Computed values

When gaseous Hf(CH3)Cp2Cl is calculated with ωB97X-D3(BJ), the dipole moment is 3.57 D.
We ran HSE06 ΔSCF on r2SCAN+rVV10 geometries on an Al atom (bonded to 2 C and Cl, and to O of the surface) of intact adsorbed AlMe2Cl on InGaZnO4 (amorphous, bare surface) (adsorbed at an areal density of 0.86/nm²) (remark: its lab check passed, but had no case like this; one small patch, and a learned potential made the glass; its calibration, in a metal, may not carry over; at best metastable, as a reacted form is lower) and found that its core-level Al 2p3/2 binding energy (from the vacuum level of the adsorbate-free surface, calibrated to one measured line) is 79.15 eV.
When the reaction O-H* + HfCl4 → O-HfCl3* + HCl at a full inhibitor layer of trimethoxy(propyl)silane (bound by Si(nPr)(OMe)3 + H* → SiC5H13O2* + CH4O; 2.8 per nm²), less one molecule per cell, on amorphous SiO2 with 4.1 OH per nm² (1.45 nm² cell) is calculated with r2SCAN+rVV10 (remark: an unconfirmed saddle; one patch of a glass that a learned potential made; the slab has a lower form), the reacting H-Cl distance at the transition state is 1.43 Å, the reacting Hf-O distance at the transition state is 2.03 Å, the reacting O-H distance at the transition state is 1.35 Å and the reacting Hf-Cl distance at the transition state is 2.83 Å.
When the gas-phase protolysis RuCp2 + HCl → RuCpCl + CpH is calculated with transition-state theory with Eckart tunneling on r2SCAN-D4//ωB97X-D3(BJ) (remark: the same calculation in ωB97M-V missed its lab check on rates), the log10 of the rate constant in cm³ molecule⁻¹ s⁻¹ (100 °C, high-pressure limit) is -31.3, the log10 of the rate constant in cm³ molecule⁻¹ s⁻¹ (200 °C, high-pressure limit) is -27.0, the log10 of the rate constant in cm³ molecule⁻¹ s⁻¹ (300 °C, high-pressure limit) is -24.4 and the log10 of the rate constant in cm³ molecule⁻¹ s⁻¹ (400 °C, high-pressure limit) is -22.6.
When V_O in a-In-Ga-Zn-O (In:Ga:Zn = 2:1:1) (structure 7, 171 atoms per cell, EF = EC, μ = ½E(O2)) is calculated with r²SCAN (remark: a learned potential made the glass; not checked against measurements; corrected for the glass's own relaxation), the lowest formation energy plus long-range migration barrier (charge +2) is 2.83 eV.
We ran r2SCAN+rVV10 on a free-standing (101) film of 6 cation layers cut from tetragonal (P42/nmc) ZrO2 (indexed on a 3.6 × 3.6 × 5.2 Å cell, 1×2 cell, bare) (remark: not checked against measurements; the k-mesh can miss a band edge) and found that its electron affinity (from the bulk band edge, mean of both faces) is 2.95 eV.
We ran optB88-vdW//rev-vdW-DF2 on SiH3OC(CH3)(CHC(CH3)(O))* → SiH2OC(CH3)(CHC(CH3)(O))* + H* on Mo(321) (remark: the same calculation in rev-vdW-DF2 missed its lab check; a lower, chelated state may have been missed; it probably has a faster way to split) and found that its activation barrier from the adsorbed reactant is 0.27 eV.
When a Ga atom (bonded to 4 O; 3.82 Å from the defect) at an O vacancy holding two H (charge 0; as two H on metals; the missing O was bonded to 2 In, 1 Ga and 1 Zn; nearest metals Ga at 2.2 Å, Zn at 2.2 Å, In at 2.2 Å, In at 2.3 Å and In at 3.6 Å) in amorphous In-Ga-Zn oxide (In:Ga:Zn = 10:1:1) is calculated with HSE06 on r2SCAN geometries (remark: such values missed their lab check; a learned potential made the glass; the sign means little, as η is near 1), the quadrupole coupling C_Q of ⁷¹Ga is 16.4 MHz.